Simulation summary

When a (010) slab of Sr3NiAg [C2/m] (8.2 Å thin film) is calculated with r²SCAN (remark: doubtful: the cells may differ in a second way, such as a distortion that only some of them made, so their differences needn't come from the stated change), the surface energy is 0.54 J/m2.